Q: What does G0W0 from r2SCAN give for AgS (F-43m)?
A: The G0W0 electron inelastic scattering length at 5 eV is 2.8 nm, the G0W0 hole lifetime at 2 eV is 1.4 fs and the hole IMFP at 2 eV (G0W0) is 0.7 nm.